Hf2Ni2AlSb(100) surface [I-42d], 10.5 Å film / LDA+U (remark: doubtful: it includes the strain energy of another functional's geometry) / surface energy per unit area 2.17 J/m2
Ag4ZnIn2(100) surface [C2/m], 11.6 Å film / BEEF-vdW / surface energy per unit area 0.60 J/m2